[r2SCAN-D4//ωB97X-D3(BJ)] polar dissociation of an isolated InH3(PH3) molecule to InH2(PH3)⁺ and H⁻ by electron impact (remark: not checked against measurements): thermochemical threshold energy at 0 K = 8.23 eV
[CCSD(T)//ωB97X-D3(BJ)] the gas-phase ion-pair formation e⁻ + HfCl(OMe) → HfCl⁺ + OCH3⁻ + e⁻ (remark: not checked against measurements; the spin-orbit correction may lower a closed shell slightly too much): thermochemical threshold energy at 0 K = 10.98 eV
[PBE0-D3(BJ)//ωB97X-D3(BJ)] RuO⁺ + O + 2e⁻ channel in electron ionization of gaseous RuO2 (remark: not checked against measurements; a ground state's spin is unsure): thermochemical threshold energy at 0 K = 13.77 eV
[PBE0-D3(BJ)//ωB97X-D3(BJ)] AsO + I⁺ + 2e⁻ channel in the electron ionization of gas-phase AsOI (remark: not checked against measurements): thermochemical threshold energy at 0 K = 12.65 eV
[PBE0-D3(BJ)//ωB97X-D3(BJ)] gas-phase DEA reaction SiCl(OH)2 + e⁻ → Si(OH)2 + Cl⁻ (remark: not checked against measurements): thermochemical threshold energy at 0 K = -0.63 eV
[PBE0-D3(BJ)//ωB97X-D3(BJ)] gas-phase ion-pair formation e⁻ + SbH2Et → SbHEt⁺ + H⁻ + e⁻ (remark: not checked against measurements): thermochemical threshold energy at 0 K = 9.85 eV
[r2SCAN-D4//ωB97X-D3(BJ)] RuOI⁺ + I + 2e⁻ channel in electron ionization of gaseous RuOI2 (remark: not checked against measurements; a ground state's spin is unsure): thermochemical threshold energy at 0 K = 11.45 eV
[r2SCAN-D4//ωB97X-D3(BJ)] gas-phase dissociative electron attachment e⁻ + SnMe2(tBu) → SnMe(tBu)⁻ + CH3 (remark: not checked against measurements): thermochemical threshold energy at 0 K = 0.63 eV
[B2GP-PLYP-D3(BJ)//ωB97X-D3(BJ)] gas-phase dissociative ionization e⁻ + GeCl3(OtBu) → GeCl2(OtBu) + Cl⁺ + 2 e⁻ (remark: not checked against measurements): thermochemical threshold energy at 0 K = 16.73 eV
[B2GP-PLYP-D3(BJ)//ωB97X-D3(BJ)] gas-phase dissociative electron attachment e⁻ + SiEt(NMe2)3 → Si(NMe2)3 + C2H5⁻ (remark: not checked against measurements): thermochemical threshold energy at 0 K = 4.01 eV
[ωB97M-V//ωB97X-D3(BJ)] dissociative electron attachment to gas-phase SnHBr3 yielding SnHBr2⁻ + Br (remark: not checked against measurements): thermochemical threshold energy at 0 K = -0.21 eV
[r2SCAN-D4//ωB97X-D3(BJ)] gas-phase dissociative ionization e⁻ + SiMe2(NHSiMe3) → SiMe2⁺ + NHSiMe3 + 2 e⁻ (remark: not checked against measurements): thermochemical threshold energy at 0 K = 11.31 eV
[r2SCAN-D4//ωB97X-D3(BJ)] gas-phase dissociative ionization e⁻ + LaCp3 → LaCp2 + Cp⁺ + 2 e⁻ (remark: not checked against measurements): thermochemical threshold energy at 0 K = 12.16 eV
[B2GP-PLYP-D3(BJ)//ωB97X-D3(BJ)] gas-phase dissociative electron attachment e⁻ + Si(OMe)2(OtBu) → Si(OMe)(OtBu) + OCH3⁻ (remark: not checked against measurements): thermochemical threshold energy at 0 K = 1.38 eV
[B2GP-PLYP-D3(BJ)//ωB97X-D3(BJ)] gas-phase ion-pair formation e⁻ + WO2Et2 → WO2Et⁻ (rearranged) + C2H5⁺ + e⁻ (remark: not checked against measurements): thermochemical threshold energy at 0 K = 8.36 eV
[r2SCAN-D4//ωB97X-D3(BJ)] non-resonant production of the B⁺/I⁻ ion pair by electron impact on gaseous BI (remark: not checked against measurements): thermochemical threshold energy at 0 K = 9.24 eV
[B2GP-PLYP-D3(BJ)//ωB97X-D3(BJ)] gas-phase dissociative electron attachment e⁻ + InMe(hfac) → InMe⁻ + hfac, hfac: hexafluoroacetylacetonato (remark: not checked against measurements): thermochemical threshold energy at 0 K = 2.77 eV
[ωB97M-V//ωB97X-D3(BJ)] dissociative electron attachment to gas-phase NbFCl2 yielding NbFCl⁻ + Cl (remark: not checked against measurements; a ground state's spin is unsure): thermochemical threshold energy at 0 K = 3.18 eV
[PBE0-D3(BJ)//ωB97X-D3(BJ)] the gas-phase dissociative ionization e⁻ + WF5(NEtMe) → WF5 + NEtMe⁺ (rearranged) + 2 e⁻ (remark: not checked against measurements): thermochemical threshold energy at 0 K = 8.31 eV
[PBE0-D3(BJ)//ωB97X-D3(BJ)] CFCl2⁺ + Cl + 2e⁻ channel in electron ionization of gaseous CFCl3: thermochemical threshold energy at 0 K = 11.32 eV
[CCSD(T)//ωB97X-D3(BJ)] gas-phase dissociative electron attachment e⁻ + HMe-amd → Me-amd⁻ + H, parent molecule: N,N'-dimethylacetamidine (remark: not checked against measurements): thermochemical threshold energy at 0 K = 2.29 eV
[B2GP-PLYP-D3(BJ)//ωB97X-D3(BJ)] gas-phase EI fragmentation pathway MgH(OH) + e⁻ → [MgH]⁺ + OH + 2e⁻ (remark: not checked against measurements): thermochemical threshold energy at 0 K = 11.70 eV
[CCSD(T)//ωB97X-D3(BJ)] gas-phase DEA reaction PtF2 + e⁻ → PtF + F⁻ (remark: not checked against measurements): thermochemical threshold energy at 0 K = 1.25 eV
[CCSD(T)//ωB97X-D3(BJ)] the gas-phase dissociative ionization e⁻ + EtOH → OEt⁺ (rearranged) + H + 2 e⁻, parent molecule: ethanol: thermochemical threshold energy at 0 K = 10.74 eV
[PBE0-D3(BJ)//ωB97X-D3(BJ)] gas-phase dissociative ionization e⁻ + V(O)Me3 → VMe3 + O⁺ + 2 e⁻ (remark: not checked against measurements): thermochemical threshold energy at 0 K = 20.15 eV
[r2SCAN-D4//ωB97X-D3(BJ)] gas-phase dissociative electron attachment e⁻ + Ru(CO)2(PMe3) → Ru(CO)(PMe3)⁻ + CO (remark: not checked against measurements): thermochemical threshold energy at 0 K = 1.44 eV
[B2GP-PLYP-D3(BJ)//ωB97X-D3(BJ)] gas-phase dissociative ionization e⁻ + InMe2(CH2SiMe3) → InMe2 + CH2SiMe3⁺ (rearranged) + 2 e⁻ (remark: not checked against measurements): thermochemical threshold energy at 0 K = 9.24 eV
[PBE0-D3(BJ)//ωB97X-D3(BJ)] the gas-phase dissociative ionization e⁻ + Si(OH)2(OMe)2 → Si(OH)2(OMe)⁺ + OCH3 + 2 e⁻ (remark: not checked against measurements): thermochemical threshold energy at 0 K = 11.57 eV
[ωB97M-V//ωB97X-D3(BJ)] the gas-phase dissociative electron attachment e⁻ + GeF(dmamp) → GeF + dmamp⁻, dmamp: 1-dimethylamino-2-methyl-2-propoxo (remark: not checked against measurements): thermochemical threshold energy at 0 K = 2.80 eV
[B2GP-PLYP-D3(BJ)//ωB97X-D3(BJ)] electron-induced cleavage of a free HfCl2(OH)2 molecule into neutral HfCl2(OH), the OH⁺ fragment ion and 2 outgoing electrons (remark: not checked against measurements): thermochemical threshold energy at 0 K = 18.69 eV
[B2GP-PLYP-D3(BJ)//ωB97X-D3(BJ)] GeF2⁺ + O + 2e⁻ channel in electron ionization of gaseous GeOF2 (remark: not checked against measurements): thermochemical threshold energy at 0 K = 14.45 eV
[CCSD(T)//ωB97X-D3(BJ)] dissociative electron attachment to gas-phase AlF3(CO) giving AlF2(CO)⁻ (a weakly bound complex of fragments) + F (remark: not checked against measurements): thermochemical threshold energy at 0 K = 5.16 eV